DFT results

We ran HSE06 on Sc on Si's site next to vanadium (V, which isn't a vacancy) on Si's site in 4H-SiC (P63mc) (4H polytype, charge -1, spin 1/2, on the quasi-cubic site of Si and the quasi-cubic site of Si, about C1 symmetry, nucleus: Si with 4 C at 1.86 to 1.89 Å, 3.07 Å from the atom with the most spin, mean of 2 alike) (remark: the isotropic part lacks core polarization) and found that its ²⁹Si a_iso is -24.6 MHz and its silicon-29 dipolar hyperfine coupling constant (A∥ − A_iso)/2 is -1.61 MHz.

We ran DD-PBE0 on HSE06 geometries on a complex of a substitutional tin atom and cobalt in an interstitial position in Si (charge +1, spin 1, about C2v symmetry, nucleus: Si with 4 Si at 2.35 to 2.39 Å and 1 Co at 2.40 Å, 2.4 Å from the atom with the most spin, mean of 2 alike) (remark: the isotropic part lacks core polarization) and found that its ²⁹Si a_iso is -4.27 MHz and its silicon-29 dipolar hyperfine coupling constant (A∥ − A_iso)/2 is 1.78 MHz.

When substitutional mercury on the silicon site in beta-Si₃N₄ (P6₃/m) (charge -1, spin 1/2, about Cs symmetry, nucleus: Si with 4 N at 1.68 to 1.74 Å, 1.68 Å from the atom with the most spin) is calculated with DD-PBE0 on HSE06 geometries (remark: the isotropic part lacks core polarization), the ²⁹Si a_iso is 18.2 MHz and the silicon-29 dipolar hyperfine coupling constant (A∥ − A_iso)/2 is -1.71 MHz.

When F on O's site next to Hf on Si's site in α-quartz SiO2 (P3221) (charge 0, spin 1/2, about C1 symmetry, nucleus: Si with 3 O at 1.61 to 1.62 Å, with the most spin) is calculated with PBEsol on HSE06 geometries (remark: this charge is never the stable one; the isotropic part lacks core polarization), the ²⁹Si a_iso is -709 MHz and the silicon-29 dipolar hyperfine coupling constant (A∥ − A_iso)/2 is -38.2 MHz.

We ran r2SCAN on HSE06 geometries on Si on C's site next to a vacancy of C in C (Fd-3m) (charge +1, spin 1/2, about C2h symmetry, nucleus: Si with 6 C at 1.98 to 2.00 Å, part of the defect, 1.98 Å from the atom with the most spin) (remark: the isotropic part lacks core polarization) and found that its ²⁹Si a_iso is 81.4 MHz and its silicon-29 dipolar hyperfine coupling constant (A∥ − A_iso)/2 is 1.71 MHz.

When a complex of substitutional fluorine on the oxygen site and substitutional titanium on the hafnium site in zircon-type HfSiO₄ (charge 0, spin 1/2, about Cs symmetry, nucleus: Si with 4 O at 1.63 to 1.64 Å, 3.58 Å from the atom with the most spin) is calculated with PBEsol on HSE06 geometries (remark: the isotropic part lacks core polarization), the ²⁹Si a_iso is -5.55 MHz and the silicon-29 dipolar hyperfine coupling constant (A∥ − A_iso)/2 is -0.48 MHz.

When chromium in an interstitial position in zincblende Si₀.₅Ge₀.₅ (F4̄3m) (an ordered alloy, charge +1, spin 5/2, about Td symmetry, nucleus: Si with 4 Ge at 2.40 Å, 4.62 Å from the atom with the most spin, mean of 12 alike) is calculated with r2SCAN on HSE06 geometries (remark: the isotropic part lacks core polarization), the ²⁹Si a_iso is -3.27 MHz and the silicon-29 dipolar hyperfine coupling constant (A∥ − A_iso)/2 is -0.19 MHz.